DFT results

crystal  method  remark  common logarithm of the rate constant of the back reaction in s⁻¹ per site, at 300 °C and unit coverages
SiI3CH3* → CH3* + SiI3* on Mo(110)  harmonic transition-state theory on rev-vdW-DF2  this method missed its lab check on barriers; it probably has a faster way to split; only an estimate, as no saddle converged; a reactant or product has no intact minimum  -3.9